{"compound": "MnAu2", "space_group": "I4/mmm", "system": "at 15 GPa", "method": "DFT-PBE", "c-axis unscreened plasma energy [eV]": 6.306, "directionally averaged resistivity–mean free path product [10⁻¹⁶ Ω m²]": 11.35, "basal-plane ρλ [10⁻¹⁶ Ω m²]": 10.57, "out-of-plane (c-axis) ρλ product [10⁻¹⁶ Ω m²]": 13.31}
{"compound": "PbGa", "space_group": "I-4m2", "method": "DFT-PBE", "V/N [Å³/atom]": 26.7}
{"compound": "lithium gallium telluride", "space_group": "P4/mmm", "method": "PET-MAD-S 1.6 (machine-learned potential)", "maximum phonon frequency at Γ (simulation cell) [cm⁻¹]": 248.5}
{"compound": "ScGe2SbSe5", "space_group": "P3m1", "method": "GLLB-SC", "harmonic mean of the directional hole effective masses [m_0]": 0.553}
{"compound": "LiPt4Au2Cd", "space_group": "Pmmm", "system": "+2.4% biaxial strain in the (001) plane", "method": "DFT-PBE", "DOS near E_F (about ±0.2 eV) [states/eV per atom]": 0.500, "mean in-plane normal stress in the tension-positive convention [GPa]": 3.462}
{"compound": "BaSrOSe", "space_group": "P4/mmm", "system": "at a pressure of 4 GPa", "method": "DFT-PBE", "ΔV/V [%]": -6.959}
{"compound": "Ba2PSbO6", "space_group": "Fm-3m", "method": "DFT-PBE", "B_0 [GPa]": 137}
{"compound": "TlGaSSe", "system": "sheet", "method": "DFT-PBE", "average nearest-neighbor distance [Å]": 2.567, "vertical distance between the top and bottom atoms [Å]": 5.089, "a-axis lattice constant [Å]": 3.918, "avg. NN distance at the Tl site (4 neighbors) [Å]": 2.619}
{"compound": "boron nitride", "space_group": "P6_3/mmc", "method": "SevenNet-l3i5 (machine-learned potential)", "remark": "doubtful: it includes the strain energy of another functional's geometry", "ΔE_f [eV per atom]": -1.31, "experiment": "formation enthalpy -254 kJ/mol (hexagonal (graphite-like))"}
{"compound": "wurtzite cadmium selenide", "space_group": "P6_3mc", "system": "(0001)-plane biaxial strain: +1.2%", "method": "DFT (r2SCAN)", "electron band mass [m_0]": 0.10, "experiment": "unstrained CdSe (wurtzite, P63mc): electron mass 0.13 m_e (300 K)"}
{"compound": "Mn2AsCl", "space_group": "P4mm", "method": "DFT (LDA)", "maximum atom-resolved spin moment [Bohr magnetons]": 3.239}
{"compound": "Ba2ZrTiO6", "space_group": "P4/mmm", "method": "DFT-PBEsol", "electron band mass [m_0]": 0.62}
{"compound": "wurtzite magnesium oxide", "method": "PBE0", "computed E_gap [eV]": 5.82, "experiment": "MgO (magnesia, Fm-3m): band gap 7.8 eV"}
{"compound": "SnSiC2", "space_group": "P6_3mc", "system": "+1.5% [1-100]/[0001] shear strain", "method": "DFT-PBEsol", "harmonic mean of the directional hole effective masses [m_0]": 0.483, "total energy per atom referenced to zero strain [meV/atom]": 0.833, "shear stress τ [GPa]": 1.356}
{"compound": "B2 AlRu", "space_group": "Pm-3m", "method": "DFT-PBE", "DOS near E_F (about ±0.2 eV) [states/eV per atom]": 0.813, "average band velocity magnitude at E_F [10⁵ m/s]": 5.452}
{"compound": "In2Al2P3Bi", "space_group": "Pm", "method": "DFT-PBE", "computed E_gap [eV]": 0.00}